{"compound": "FeSi-type PdAl", "system": "copper substituting for aluminum (Cu_Al), 1 out of 16", "method": "r2SCAN meta-GGA", "lattice constant a [Å]": 4.860, "mean distance from the doped site to its 7 nearest neighbours [Å]": 2.644, "change in volume per atom [%]": -0.294}
{"compound": "Sc3Bi2Se", "space_group": "C2/m", "system": "Pb substituting for Bi (site 2 of 3), 1 in 12", "method": "r2SCAN meta-GGA", "lattice constant a [Å]": 7.140, "lattice constant b [Å]": 12.34, "lattice constant c [Å]": 7.163, "mean distance from the doped site to its 6 nearest neighbours [Å]": 2.901, "change in volume per atom [%]": -0.127}
{"compound": "tetragonal InTe", "space_group": "I4/mcm", "system": "Bi substituting for In (4-fold site), 1 in 16", "method": "r2SCAN meta-GGA", "lattice constant a [Å]": 8.589, "lattice constant c [Å]": 7.288, "mean distance from the doped site to its 4 nearest neighbours [Å]": 3.026, "change in volume per atom [%]": 1.144}
{"compound": "BiNbO4", "space_group": "P-1", "system": "H substituting for O (site 8 of 8), 3.12% H", "method": "r2SCAN meta-GGA", "lattice constant a [Å]": 5.573, "lattice constant b [Å]": 7.716, "lattice constant c [Å]": 7.819, "mean distance from the doped site to its 3 nearest neighbours [Å]": 2.294, "change in volume per atom [%]": -0.701}
{"compound": "WB2", "space_group": "R-3m", "system": "titanium substituting for tungsten (Ti_W), 7.14% Ti-doped", "method": "r2SCAN meta-GGA", "lattice constant a [Å]": 3.007, "lattice constant c [Å]": 20.96, "mean distance from the doped site to its 10 nearest neighbours [Å]": 2.329, "change in volume per atom [%]": -0.095}
{"compound": "beta1-Cu3Al", "space_group": "Fm-3m", "system": "mercury substituting for aluminum (Hg_Al), 1 out of 8", "method": "r2SCAN meta-GGA", "lattice constant a [Å]": 5.818, "mean distance from the doped site to its 8 nearest neighbours [Å]": 2.602, "change in volume per atom [%]": 1.873}
{"compound": "W2Si", "space_group": "I4/mcm", "system": "tin substituting for silicon (Sn_Si), 1 out of 8", "method": "r2SCAN meta-GGA", "lattice constant a [Å]": 6.002, "lattice constant c [Å]": 4.946, "mean distance from the doped site to its 10 nearest neighbours [Å]": 2.656, "change in volume per atom [%]": 3.025}
{"compound": "Hf7C3", "space_group": "R-3m", "system": "niobium substituting for hafnium (Nb_Hf) (site 2 of 4), 1 out of 28", "method": "r2SCAN meta-GGA", "lattice constant a [Å]": 3.246, "lattice constant c [Å]": 54.95, "mean distance from the doped site to its 6 nearest neighbours [Å]": 2.297, "change in volume per atom [%]": -0.585}
{"compound": "ScNi2Ga", "space_group": "Fm-3m", "system": "Li substituting for Sc, 1 in 8", "method": "r2SCAN meta-GGA", "lattice constant a [Å]": 5.952, "mean distance from the doped site to its 8 nearest neighbours [Å]": 2.492, "change in volume per atom [%]": -1.755}
{"compound": "BiSbSTe2", "space_group": "P1", "method": "rev-vdW-DF2", "lattice constant a [Å]": 4.240, "lattice constant b [Å]": 7.346, "lattice constant c [Å]": 10.11}
{"compound": "enargite-type Cu3SbS4", "system": "indium substituting for antimony (In_Sb), 1 out of 4", "method": "r2SCAN meta-GGA", "lattice constant a [Å]": 7.532, "lattice constant b [Å]": 6.531, "lattice constant c [Å]": 6.273, "mean distance from the doped site to its 4 nearest neighbours [Å]": 2.468, "change in volume per atom [%]": -0.325}
{"compound": "InAl5P2As4", "space_group": "Pm", "system": "lead substituting for indium (Pb_In), 1 out of 4", "method": "r2SCAN meta-GGA", "lattice constant a [Å]": 6.968, "lattice constant b [Å]": 4.013, "lattice constant c [Å]": 9.907, "mean distance from the doped site to its 4 nearest neighbours [Å]": 2.718, "change in volume per atom [%]": 0.804}
{"compound": "MgZrSb", "system": "(100) slab, ~11 Å thick, indexed on the ordered crystal's axes", "method": "DFT (PBEsol)", "lattice constant a [Å]": 4.306, "lattice constant b [Å]": 7.344, "mean distance to the nearest neighbour [Å]": 2.912, "height between the outermost atoms [Å]": 8.940}
{"compound": "Pt3Cu16Au2Zn3", "space_group": "C2", "system": "far pair", "method": "r2SCAN meta-GGA", "lattice constant a [Å]": 10.06, "lattice constant b [Å]": 8.977, "lattice constant c [Å]": 6.853, "shortest distance between the two Au atoms [Å]": 4.224}
{"compound": "NbCo6Al5", "space_group": "Cmmm", "method": "DFT (PBEsol)", "lattice constant a [Å]": 4.068, "lattice constant b [Å]": 12.19, "lattice constant c [Å]": 5.714, "density [g/cm³]": 6.816, "mean distance to the nearest neighbour [Å]": 2.468, "shortest distance between two atoms [Å]": 2.463}
{"compound": "HfFeAl5", "space_group": "P4/mmm", "system": "cobalt substituting for iron (Co_Fe), 1 out of 4", "method": "r2SCAN meta-GGA", "lattice constant a [Å]": 4.083, "lattice constant c [Å]": 6.650, "mean distance from the doped site to its 8 nearest neighbours [Å]": 2.417, "change in volume per atom [%]": -0.188}
{"compound": "Mg4VN4", "space_group": "P-43m", "system": "carbon substituting for nitrogen (C_N), 12.5% C-doped", "method": "DFT (PBEsol)", "lattice constant a [Å]": 4.789, "mean distance from the doped site to its 5 nearest neighbours [Å]": 2.167, "change in volume per atom [%]": 0.747}
{"compound": "Zr2Cr3Si", "space_group": "P63/mmc", "system": "Ti substituting for Cr, 1 in 18", "method": "r2SCAN meta-GGA", "lattice constant a [Å]": 4.980, "lattice constant c [Å]": 8.408, "mean distance from the doped site to its 6 nearest neighbours [Å]": 2.585, "change in volume per atom [%]": 1.142}
{"compound": "Ta4ZnGaC2", "space_group": "P-6m2", "method": "r2SCAN meta-GGA", "lattice constant a [Å]": 3.111, "lattice constant c [Å]": 13.57, "density [g/cm³]": 12.89, "mean distance to the nearest neighbour [Å]": 2.330, "shortest distance between two atoms [Å]": 2.159}
{"compound": "CoPd3Ni4", "space_group": "Pm", "method": "DFT (PBEsol)", "lattice constant a [Å]": 6.279, "lattice constant b [Å]": 2.614, "lattice constant c [Å]": 6.295}
{"compound": "Al8C3N4", "space_group": "R-3m", "system": "hydrogen substituting for nitrogen (H_N) (site 2 of 2), 1 out of 12", "method": "r2SCAN meta-GGA", "lattice constant a [Å]": 3.227, "lattice constant c [Å]": 55.10, "change in volume per atom [%]": 0.783}
{"compound": "TaPt2S3Se3", "space_group": "P3m1", "method": "r2SCAN+D3(BJ)", "lattice constant a [Å]": 3.564, "lattice constant c [Å]": 16.84}
{"compound": "Mn2Fe2CoNi11", "space_group": "Pmmm", "system": "copper substituting for iron (Cu_Fe), 1 out of 4", "method": "DFT (PBEsol)", "lattice constant a [Å]": 3.490, "lattice constant b [Å]": 6.986, "lattice constant c [Å]": 7.021, "mean distance from the doped site to its 12 nearest neighbours [Å]": 2.471, "change in volume per atom [%]": -0.143}
{"compound": "HgZn2S2Te", "space_group": "P3m1", "method": "r2SCAN meta-GGA", "lattice constant a [Å]": 4.114, "lattice constant c [Å]": 10.09}
{"compound": "Hf3Pd4", "space_group": "R-3", "method": "r2SCAN meta-GGA", "lattice constant a [Å]": 12.41, "lattice constant c [Å]": 5.548}
{"compound": "Ca2RhF8", "space_group": "C2/m", "method": "HSE06 hybrid DFT", "lattice constant a [Å]": 9.616, "lattice constant b [Å]": 7.303, "lattice constant c [Å]": 4.537, "density [g/cm³]": 3.706, "mean distance to the nearest neighbour [Å]": 2.017, "β of the conventional cell [°]": 109.5}
{"compound": "ordered ZnSn0.5Si0.5As2", "space_group": "I-4", "system": "germanium substituting for silicon (Ge_Si), 1 out of 4", "method": "r2SCAN meta-GGA", "lattice constant a [Å]": 5.749, "lattice constant c [Å]": 11.37, "mean distance from the doped site to its 4 nearest neighbours [Å]": 2.443, "change in volume per atom [%]": 0.612}
{"compound": "TaSe3", "space_group": "P2_1/m", "system": "magnesium substituting for tantalum (Mg_Ta) (site 2 of 2), 1 out of 8", "method": "r2SCAN+rVV10", "lattice constant a [Å]": 9.924, "lattice constant b [Å]": 3.522, "lattice constant c [Å]": 10.54, "mean distance from the doped site to its 8 nearest neighbours [Å]": 2.818, "change in volume per atom [%]": 1.201}
{"compound": "D024 TiPt3", "system": "antimony substituting for platinum (Sb_Pt) (site 1 of 2), 1 out of 24", "method": "r2SCAN meta-GGA", "lattice constant a [Å]": 5.557, "lattice constant c [Å]": 9.144, "mean distance from the doped site to its 12 nearest neighbours [Å]": 2.835, "change in volume per atom [%]": 1.489}
{"compound": "Mg8Ga", "space_group": "I4/mmm", "method": "r2SCAN meta-GGA", "lattice constant a [Å]": 9.396, "lattice constant c [Å]": 4.390}
{"compound": "RbH2SeI", "space_group": "Pmma", "system": "chlorine substituting for iodine (Cl_I), 12.5% Cl-doped", "method": "r2SCAN meta-GGA", "lattice constant a [Å]": 10.09, "lattice constant b [Å]": 5.188, "change in volume per atom [%]": -1.712}
{"compound": "Al4Zr2C5", "space_group": "C2/m", "system": "Cu substituting for Al (site 2 of 2), 1 in 12", "method": "r2SCAN meta-GGA", "lattice constant a [Å]": 5.802, "lattice constant b [Å]": 3.350, "lattice constant c [Å]": 13.74, "mean distance from the doped site to its 4 nearest neighbours [Å]": 2.128, "change in volume per atom [%]": -0.043}